DFT results

Task: estimate the r2SCAN+rVV10 result for ZnIn2TeS3 (P2/m, no. 10).
Answer: K0 37 GPa